Calculated properties

Formula; Symmetry; System; Theory; Remark; Result
monoclinic Ti5FeN6; C2/m; -; GGA-PBEsol; not the ground state; volume 9 Å³ per atom
Mn2Hg5; -; (100) slab, around 10 Å in thickness; GGA-PBEsol; -; work function 4.3 eV